Simulation summary

We ran PBEsol + Kubo-Greenwood on random substitution of aluminum by sulfur in ruthenium aluminide (RuAl) (Pm-3m) (concentration 12% on the aluminum sublattice, 6.1 per 100 sites overall, frozen ions, orientationally averaged) (remark: not checked against measurements) and found that its electrical resistivity in the T → 0 limit is 22.4 uOhm cm and its ρ_res/c (c = defect concentration) is 3.7 μΩ cm per % of sites.

When an O atom (bonded to 1 In and 2 Ga; 2.90 Å from the defect) at interstitial H (charge +1; as a hydroxyl; nearest metals Zn at 2.4 Å, In at 2.6 Å, In at 2.9 Å, In at 3.1 Å and Ga at 3.2 Å) in low-density amorphous InGaZnO4 (5.24 g/cm³) is calculated with HSE06 on r²SCAN geometries (remark: such values missed their lab check; a learned potential made the glass), the C_Q (e²qQ/h) of ¹⁷O is 3.10 MHz.